formula	space group	functional	remark	ΔH_mix relative to K2Cd2STe2 (C2/m) and K2Zn2STe2 (C2/m) [meV atom⁻¹]
K2ZnCdSTe2	Cm, #8	r2SCAN+D4	doubtful: it includes the strain energy of another functional's geometry	7.205